DFT results

## CrTlLi2Br6 in R3, rhombohedral
r2SCAN+U+rVV10 results
shortest Cr–Br bond length: 2.51 Å
shortest Li–Br bond length: 2.66 Å
shortest Tl–Br bond length: 3.11 Å

## Pd3Se2 in Cmcm
DFT-r2SCAN results
shortest Pd–Se bond length: 2.50 Å

## Mn5Si2O10 in P2_1/c, monoclinic
r2SCAN+U results
shortest Si–O bond length: 1.63 Å
shortest Mn–O bond length: 1.87 Å

## beta-MoB
DFT-r2SCAN results
B–B nearest-neighbor distance: 1.85 Å
shortest Mo–B bond length: 2.32 Å